{"formula": "Ra6EuCl2F12", "sg": "P-6", "xc": "r2SCAN", "m(Eu) [μB]": 6.73}
{"formula": "Ce2Ir5B4", "sg": "Fmmm", "xc": "r2SCAN", "m(Ce) [μB]": 0.89}
{"formula": "Y2ZrFe9", "sg": "R-3m", "xc": "r2SCAN", "m(Y) [μB]": -0.49, "m(Zr) [μB]": -0.79}
{"formula": "BaMg2IrIn", "sg": "P4/mmm", "xc": "r2SCAN", "m(Ba) [μB]": 0.05}
{"formula": "Na2CeNpTe4", "sg": "P2/m", "xc": "r²SCAN+rVV10", "m(Ce) [μB]": 1.06, "m(Np) [μB]": 3.84}
{"formula": "LiVP2Se6", "sg": "C2", "xc": "r²SCAN+rVV10", "m(V) [μB]": 1.80}
{"formula": "RbCe2O4", "sg": "Cmcm", "xc": "r²SCAN+U", "m(Ce) [μB]": 0.48}
{"formula": "Ag2NiF6", "sg": "P4_2/mnm", "xc": "r²SCAN+U", "m(Ag) [μB]": 0.55, "m(Ni) [μB]": -1.64}
{"formula": "CsCuNiCl6", "sg": "C2", "xc": "r²SCAN+U+rVV10", "m(Cu) [μB]": 0.06, "m(Ni) [μB]": 1.65}
{"formula": "C10H10CuN6O6", "sg": "P-1", "xc": "r²SCAN+rVV10", "m(Cu) [μB]": 0.64}
{"formula": "Li4CoCrO6", "sg": "C2", "xc": "r²SCAN+U", "m(Co) [μB]": 1.04, "m(Cr) [μB]": 1.64}
{"formula": "Ag3TcBr2F6", "sg": "C2/m", "xc": "r2SCAN", "m(Tc) [μB]": 1.44, "m(Br) [μB]": -0.07}
{"formula": "Ni2CrTi3(PO4)6", "sg": "R3", "xc": "r²SCAN+U", "m(Cr) [μB]": -2.40}
{"formula": "NaIn2PuBr6", "sg": "R3", "xc": "r²SCAN+U", "m(Pu) [μB]": 4.80}
{"formula": "Sr3Co2CmO8", "sg": "Cm", "xc": "r²SCAN+U", "μCm [μB]": 6.41}
{"formula": "K3Ca2PdO6", "sg": "C2/m", "xc": "r2SCAN", "m(Pd) [μB]": 0.31}